Computed values

Calculations on Al₄Fe₃Mn [P4/mmm] with r2SCAN+DMFT at 600 K with a fixed double counting, paramagnetic, from the conductivity under 0.5 eV yield a ħω_p (DMFT, σ(ω) integrated from 0 to 0.5 eV) of 4.25 eV. Calculations on ScBiO₄ [P2/c] with a calculation of effective masses (r2SCAN on HSE06's structure, without spin-orbit coupling) yield an energy separation between the CBM and the opposite-spin conduction band edge of 0.00 eV, an interband spacing to the next-higher band at the electron band edge of 1.63 eV, a smallest energy separation to the next band among states near the valence band maximum of 0.00 eV, a mh* along the lightest direction of 2.08 m₀, a hole effective mass in the heaviest direction of 4.65 m₀ and a depth of the highest opposite-spin valence state below the valence band maximum of 0.00 eV. With r²SCAN, we obtain for BaSb2O6 [Cmcm] a ΔHf of -2.03 eV/atom. Calculations on Sc₅Se₅S [C2/m] with r2SCAN, with independent particles yield an extinction coefficient κ of the film at a wavelength of 365 nm of 1.19 and a film n at 365 nm of 2.78. With rev-vdW-DF2, we obtain for OsRb₂O₂F₄ [C2/m] a net magnetic moment μ of 0.00 Bohr magnetons per atom. With GGA-PBEsol, we obtain for NbBa₂O₄ [I4/mmm] an elastic shear modulus of 56 GPa and a tensile modulus of 145 GPa. Calculations on Ag₆Ba₂As₅ [I4/mmm] with r²SCAN yield a ΔHf of -0.43 eV/atom. With HSE, we obtain for RaAl(BO3)F2 [P-62c] a calculated E_gap of 7.74 eV. With HSE, we obtain for beta-Si3N4 [P63/m] a lattice thermal conductivity along the most conductive direction at 300 K from the Boltzmann transport equation with HSE06 of 325.13 W/(m·K). With r2SCAN's bands fitted to HSE06's (with spin-orbit coupling), we obtain for InSbS₄ [P2/m] an energy gap Eg of the band structure used, at the HSE06+SOC level of 1.13 eV. With HSE06+D3, we obtain for Na₃K₂SiP₃ [Pnma] a ΔHf of -0.54 eV/atom. With r2SCAN with independent particles and HSE06's gap, at long wavelengths, we obtain for TiLi₂TeO₆ [Pnn2] an independent-particle birefringence Δn in the long-wavelength limit of 0.106 and a static refractive index in the independent-particle approximation of 1.97.